Simulation summary

DFT (PBEsol) gives Ta substituting for W in WO3 [Im-3] (1 in 8) (remark: doubtful: it includes the strain energy of another functional's geometry) a ΔE_sub of -0.69 eV.

DFT (PBE) gives the (100) Ga4AlP5 surface [I-4, no. 82] (13.1 Å film) an avg. NN distance rNN of 2.383 Å, a vertical distance between the film's topmost and bottommost nuclei of 13.31 Å and a shortest interatomic distance of 2.285 Å.

MACE-MPA-0 (machine-learned potential) gives Ga4AsP3 [P-43m, no. 215] a bulk modulus K of 79 GPa.

DFT (PBEsol) gives Pb3S2Se [P-3m1] a volume of 26.6 A^3/atom.

DFT (PBEsol) gives Rb2SnBrCl5 [I4mm, no. 107] a calculated band gap Eg of 2.06 eV.

AM05 gives the (110) RuFe2Ni surface [P4/mmm, no. 123] (8.4 Å film) (remark: doubtful: it includes the strain energy of another functional's geometry) a surface energy of 2.56 J/m².

PBE+D3(BJ) predicts that a free-standing 2D crystal of SbBr3 [C2/m, no. 12] (2 layers) has a conduction band minimum below the vacuum level of 4.25 eV.

PBE0 gives SiGe2N4 [P21/m, no. 11] a calculated max. energy gap near EF of 5.239 eV and a calculated gap between the highest occupied and lowest unoccupied levels of 5.239 eV.

SCAN predicts that TiInO3 [R3c] (remark: doubtful: it includes the strain energy of another functional's geometry) has a mixing energy relative to In2O3 and Ti2O3 in the R-3c structure of 105.6 meV/atom.

DFT (PBEsol) gives In4GaP5 [Imm2, no. 44] an average electron effective mass of 0.06 m₀.

PET-MAD-S 1.6+D3(BJ) (machine-learned potential) gives the (110) tetragonal AgInSe2 surface (8.8 Å film) a surface energy of 0.46 J/m².

PET-MAD-S 1.6 (machine-learned potential) predicts that the (0001) AuAg3 surface [P63/mmc, no. 194] (7.0 Å film) has a surface energy of 0.91 J/m².

PBE+D3 gives Cd3AuP6 [P-1, no. 2] (remark: doubtful: it includes the strain energy of another functional's geometry) a mixing energy relative to Au2P3 and Cd2P3 in the C2/m structure of -43.92 meV/atom.

DFT-LDA predicts that the (010) Ge2BiSbTe5 surface [Cm, no. 8] (12.1 Å film) (remark: doubtful: it includes the strain energy of another functional's geometry) has a surface energy of 0.27 J/m².

PET-OMat-S (machine-learned potential) gives the (11-20) CuGaSSe surface [P3m1, no. 156] (5.9 Å film) a surface energy of 0.20 J/m².

r2SCAN meta-GGA predicts that the (100) Au3In surface [Pmmn, no. 59] (9.4 Å film) has a WF of 4.86 eV.

HSE06@PBE gives a sheet of In3Ga3S2Se4 [Cm] (1 layer) an E_vac − E_VBM of 6.33 eV.

PBE0@PBE predicts that the (11-20) Li2NbBiO6 surface [R-3, no. 148] (10.5 Å film) has an E_vac − E_VBM of 8.78 eV.

DFT (PBEsol) predicts that the (11-20) surface of MoP [P-6m2] (4.8 Å film) has a WF of 4.79 eV.

DFT (PBEsol) gives a neutral Si vacancy (VSi) in beta-Si3N4 (28-atom cell, N-rich) a formation enthalpy of 8.98 eV.

r2SCAN meta-GGA predicts that the (001) pyrite-type OsS2 surface (5.6 Å film) has a conduction band minimum below the vacuum level of 4.15 eV.

PBE+D3(BJ) predicts that NiBr2 [R-3m] has a largest local spin magnetic moment μ_spin of 1.367 μB. Experiment gives it an ordered moment of 2 μB (CdCl2 type, for Ni).

B3LYP gives a neutral Ga vacancy (site 4 of 5) in InGa5N6 [P1] (24-atom cell) (remark: doubtful: the moment doesn't fit the electron count, so bands are partly filled on this k-mesh) a calculated max. energy gap near EF of 0.561 eV, a calculated gap between the highest occupied and lowest unoccupied levels of 0.000 eV, a total spin moment per cell of 2 μB and a largest local spin magnetic moment μ_spin of 0.568 μB.

DFT-LDA predicts that the (11-20) CuPt-ordered Ga2PAs surface (8.0 Å film) (remark: doubtful: it includes the strain energy of another functional's geometry) has a surface energy of 0.88 J/m².